Simulation summary

[HISS] InGaZnO4 (No. 10), (V_Ga–V_O) defect complex, ordered cation arrangement, at the O site with 2 Ga and 2 Zn nearest neighbours, mean distance 2.03 Å, net magnetization 1 μB in charge state +2 and 2 μB in charge state +1, metastable structure in charge state +1 (remark: one charge is never the lowest (negative U); from an extrapolated curve; such barriers missed their lab check, and real ones can be far lower): classical electron capture barrier at charge +2 from the configuration coordinate diagram = 0.20 eV, Marcus electron-capture barrier, q = +2 = 0.22 eV, hole capture barrier from Marcus theory (initial charge state +1) = 0.99 eV